Calculated properties

monoclinic Fe3Al4 (C2/m), Sn at the Al position (10-fold site), 8.33% Sn-doped | HSE | average DOS within approximately ±0.4 eV of the Fermi level: 0.214 states/eV per atom | electron spin polarization in an energy window around EF: -12.70 % | cell spin magnetic moment: 20.47 μB | largest atomic spin magnetic moment: 2.744 μB
GaSn2As (I-42d) | r2SCAN+SOC | average DOS within approximately ±0.4 eV of the Fermi level: 0.050 states/eV per atom
hexagonal Sc3C2Sb (P63/mmc), neutral Sc vacancy defect (3-fold site), 36 atoms/cell | r²SCAN | average DOS within approximately ±0.4 eV of the Fermi level: 0.524 states/eV per atom
tetragonal YbRh2Si2 (I4/mmm), neutral Si vacancy defect, 25 atoms/cell | r²SCAN (remark: doubtful) | average DOS within approximately ±0.4 eV of the Fermi level: 2.537 states/eV per atom
YSn (P21/m) | r2SCAN+SOC | average DOS within approximately ±0.4 eV of the Fermi level: 0.515 states/eV per atom
Hf7TiC8 (P4/mmm), P substituting for C (site 1 of 4), 1 in 16 | HISS | average DOS within approximately ±0.4 eV of the Fermi level: 0.095 states/eV per atom
hexagonal YAuSi (P63mc), neutral Au vacancy defect, 24 atoms/cell | r²SCAN | average DOS within approximately ±0.4 eV of the Fermi level: 0.367 states/eV per atom
triclinic Pd3InAs (P1), Hg at the In position (site 1 of 2), on 1 of 6 sublattice sites | rev-vdW-DF2 | average DOS within approximately ±0.4 eV of the Fermi level: 0.398 states/eV per atom
Sr2Cu4InGe3 (P-4m2), neutral Ge vacancy (4-fold site), 30-atom cell | GGA-PBEsol | average DOS within approximately ±0.4 eV of the Fermi level: 0.464 states/eV per atom
hexagonal LaPtAs (P63/mmc), Ge at the As position, on 1 of 12 sublattice sites | HISS | average DOS within approximately ±0.4 eV of the Fermi level: 0.144 states/eV per atom
monoclinic Sr3Au2In7 (C2/m) | HSE | average DOS within approximately ±0.4 eV of the Fermi level: 0.358 states/eV per atom
Sc2AlSi2 (P4/mbm), Tl substituting for Al, 1 in 6 | r²SCAN | average DOS within approximately ±0.4 eV of the Fermi level: 0.360 states/eV per atom